Calculated properties

crystal  space group  theory  remark  mixing enthalpy with respect to I-42m Hf$_3$ZrO$_8$ and I-42m Hf$_3$SnO$_8$ [meV/atom]
Hf$_6$ZrSnO$_{16}$  Amm2  DFT-LDA  doubtful: it includes the strain energy of another functional's geometry  4.594